First-principles data

r²SCAN+rVV10 run on a free-standing (111) film of 5 cation layers cut from polar orthorhombic (Pca21) Hf0.5Zr0.5O2, polar axis c, Hf and Zr in alternate planes, with 2 × (O replaced by NH) on each face per 45 Å² cell (remark: not checked against measurements) finished: mean bond length of NH bound to 3 cations (at the polarization's positive face) = 2.29 Å, mean Bader charge of NH bound to 3 cations (at the polarization's positive face) = -1.25 e, mean bond length of O bound to 2 cations (at the polarization's positive face) = 2.02 Å, mean Bader charge of O bound to 2 cations (at the polarization's positive face) = -1.29 e, mean bond length of O bound to 3 cations (at the polarization's positive face) = 2.14 Å, mean Bader charge of O bound to 3 cations (at the polarization's positive face) = -1.35 e